Computed values

Formula  Symmetry  Functional  Result
Sc6Co5Al7 intermetallic  P63/mcm  DFT-r2SCAN  electrons per atom (filled shells, Sc 3d) 1.9; band centre from the Fermi level (filled shells, Sc 3d) -1.69 eV; electrons per atom (filled shells, Co 3d) 7.9; band centre from the Fermi level (filled shells, Co 3d) -1.61 eV; electrons per atom (filled shells, Al 3p) 2.6; band centre from the Fermi level (filled shells, Al 3p) -2.86 eV
neodymium chromium sulfide (NdCrS3)  Pnma  DFT-r2SCAN  Neel temperature without 4f moments 88 K; mean field temperature without 4f moments 207 K; Curie Weiss temperature without 4f moments -12 K; magnon bandwidth 51 meV; fastest magnon speed 11 km/s; slowest magnon speed 3.5 km/s
NaTlGa2Te4  I422  r2SCAN+rVV10 shifted to the HSE06 gap  refractive index at 589 nm (across c) 3.83; refractive index at 589 nm (along c) 4.08
Sc2PtSn2 intermetallic  C2/m  DFT-r2SCAN  resistivity times mean free path along worst axis 30.4 ×10⁻¹⁶ Ω m²